Formula  Space group  System  Method  Result
PbSnSe2 (11-20)  R-3m, #166  8.7 Å thick film  r2SCAN  mean NN distance 2.784 angstrom; distance between the top and bottom atomic planes of the slab 6.700 angstrom; shortest interatomic contact 2.747 angstrom
TaVWSi6 (110)  I4mm, #107  6.8 Å thick film  PBEsol  density of states N(E) averaged over approximately E_F ± 0.2 eV 0.834 states/eV per atom